Simulation summary

compound & symmetry & functional & result \\
\hline
monoclinic tin(II) methylphosphonate & P2$_{1}$/c, No. 14 & r²SCAN+rVV10 & hole density of states mass 6.5 m_e; effective density of valence states at 300 K 4.2e+20 per cm³; distance to the next valence band 0.00 eV \\
MnN2Br2 & C2/m & r²SCAN+rVV10 & hole density of states mass 7.0 m_e; effective density of valence states at 300 K 4.7e+20 per cm³; distance to the next valence band of its spin 0.00 eV \\
triclinic C$_{9}$H$_{9}$NNaO$_{7}$PS & P$\bar{1}$, No. 2 & r²SCAN+rVV10 & hole density of states mass 5.0 m_e; effective density of valence states at 300 K 2.8e+20 per cm³; distance to the next valence band 0.28 eV \\
triclinic LiSeBr$_{4}$ & P$\bar{1}$, No. 2 & r²SCAN+rVV10 & hole density of states mass 0.88 m_e; effective density of valence states at 300 K 2.1e+19 per cm³; distance to the next valence band of its spin 0.97 eV \\
C5H5AgClN3O3 & P21212 & r²SCAN+rVV10 & hole density of states mass 13 m_e; effective density of valence states at 300 K 1.2e+21 per cm³; distance to the next valence band 0.00 eV \\
monoclinic ordered Sn$_{0.25}$Ge$_{0.75}$Se & Pm, No. 6 & r²SCAN+rVV10 & hole density of states mass 1.0 m_e; effective density of valence states at 300 K 2.7e+19 per cm³; distance to the next valence band 0.30 eV \\
C7H14ClN10O6Sm & P-1 & r²SCAN+rVV10 & hole density of states mass 14 m_e; effective density of valence states at 300 K 1.3e+21 per cm³; distance to the next valence band 0.04 eV \\
monoclinic TiTeSe$_{4}$ & C2/m, No. 12 & r²SCAN+rVV10 & hole density of states mass 0.23 m_e; effective density of valence states at 300 K 2.7e+18 per cm³; distance to the next valence band 0.72 eV \\
triclinic C$_{16}$H$_{16}$CdN$_{6}$O$_{8}$ & P$\bar{1}$, No. 2 & r²SCAN+rVV10 & hole density of states mass 9.8 m_e; effective density of valence states at 300 K 7.7e+20 per cm³; distance to the next valence band 0.03 eV \\
C4H4BrCuO4PS & P21/c & r²SCAN+rVV10 & hole density of states mass 6.3 m_e; effective density of valence states at 300 K 3.9e+20 per cm³; distance to the next valence band of its spin 0.00 eV \\
LiAuI4 & P21/c & r²SCAN+rVV10 & hole density of states mass 3.5 m_e; effective density of valence states at 300 K 1.7e+20 per cm³; distance to the next valence band 0.00 eV \\
α-zirconium nitride iodide & Pmmn, No. 59 & r²SCAN+rVV10 & hole density of states mass 0.70 m_e; effective density of valence states at 300 K 1.5e+19 per cm³; distance to the next valence band 0.15 eV \\
monoclinic InSbSe & Cm, No. 8 & r²SCAN+rVV10 & hole density of states mass 1.4 m_e; effective density of valence states at 300 K 4.3e+19 per cm³; distance to the next valence band 0.22 eV \\
monoclinic C$_{2}$H$_{5}$IN$_{6}$PbS & P2$_{1}$/c, No. 14 & r²SCAN+rVV10 & hole density of states mass 3.2 m_e; effective density of valence states at 300 K 1.4e+20 per cm³; distance to the next valence band 0.01 eV \\
orthorhombic LaPtO$_{3}$ & Pbcm, No. 57 & HSE & hole density of states mass 10 m_e; effective density of valence states at 300 K 8.5e+20 per cm³ \\
orthorhombic Ge$_{4}$Te$_{9}$ & Pca2$_{1}$, No. 29 & r²SCAN+rVV10 & hole density of states mass 1.6 m_e; effective density of valence states at 300 K 5.2e+19 per cm³; distance to the next valence band 0.00 eV \\